First-principles data

* IGZO (P2/m), V_{In}–W_{In} complex, Ga and Zn ordered in rows, charge +1, spin 1/2, on the In site with 6 O at a mean 2.19 Å and the In site with 6 O at a mean 2.19 Å, about C1 symmetry, nucleus: In with 6 O at 2.12 to 2.25 Å, 2.22 Å from the atom with the most spin: PBEsol on HSE06 geometries (remark: the isotropic part lacks core polarization) ¹¹⁵In isotropic hyperfine constant -87.6 MHz, anisotropic ¹¹⁵In hyperfine interaction constant b (A∥ = a + 2b) -1.82 MHz